At the MS1 level, SiH8 (I-4m2) (at 0.5 GPa) (remark: doubtful) shows a directionally averaged hole effective mass (harmonic mean) of 3.156 m0.

At the HLE17 level, rhombohedral Cl6 W1 (R-3) (pressurized to 3 GPa) shows a directionally averaged hole effective mass (harmonic mean) of 1.161 m0.

According to PBEsol, α-Mg2C3 (pressurized to 12 GPa) has a directionally averaged hole effective mass (harmonic mean) of 1.159 m0 and a median photon energy hν for optical transitions of 4.745 eV.

At the LDA level, triclinic Ga1 In1 Li2 S1 Se3 (P1) shows a directionally averaged hole effective mass (harmonic mean) of 0.483 m0.

At the HSE06 level, cubic Al1 Nb1 O6 Sr2 (Fm-3m) ((111) plane strained biaxially by +1.5%) (remark: doubtful: the result may have an error that comes from the set-up or the analysis) shows a directionally averaged hole effective mass (harmonic mean) of 1.208 m0.

According to GAM, monoclinic Hf1 K2 Li2 S4 (C2/m) (remark: doubtful) has a directionally averaged hole effective mass (harmonic mean) of 0.838 m0.

At the r2SCAN level, monoclinic Hg2 Mg1 Te6 Zn3 (C2) ((001) plane strained biaxially by -1.6%) shows a directionally averaged hole effective mass (harmonic mean) of 0.225 m0, a strain energy of 2.740 meV atom⁻¹ and an average in-plane normal stress (+ tensile, − compressive) of -0.863 GPa.

According to LDA, monoclinic C7H8N4Te (P21) (pressurized to 3 GPa) has a directionally averaged hole effective mass (harmonic mean) of 1.794 m0.

According to HSE06, tetragonal Ge1 O4 Ti1 (I-4) ((001) plane strained biaxially by +1.5%) (remark: doubtful) has a directionally averaged hole effective mass (harmonic mean) of 3.034 m0.

At the PBEsol level, Pb6Zn4Se2TeS7 (Pm) shows a directionally averaged hole effective mass (harmonic mean) of 0.558 m0.

According to PBEsol, monoclinic Nb1 O5 V1 (Cc) (+1% uniaxial strain parallel to [010]) has a directionally averaged hole effective mass (harmonic mean) of 2.502 m0, a strain energy of 0.386 meV atom⁻¹ and a σ_uniaxial (tensile > 0) of 1.471 GPa.

At the MS1 level, rhombohedral Cl3 Na1 (R-3m) (+1% uniaxial strain parallel to [1-100]) (remark: doubtful: the cells may differ in a second way, such as a distortion that only some of them made, so their differences needn't come from the stated change) shows a directionally averaged hole effective mass (harmonic mean) of 2.305 m0, a strain energy of -0.288 meV atom⁻¹ and a σ_uniaxial (tensile > 0) of -0.070 GPa.